DFT results

Compound	Space group	Theory	Single-crystal elastic constant C13 [GPa]	Single-crystal elastic constant C33 [GPa]	Single-crystal elastic constant C44 [GPa]	Largest local magnetic moment (spin contribution) [μB]	Poisson's ratio νH in the Hill approximation	Longitudinal sound velocity vl (polycrystalline) [km/s]
Ir2Co5	R-3m	PBEsol	122.9	458.5	116.7	1.756	0.269	5.705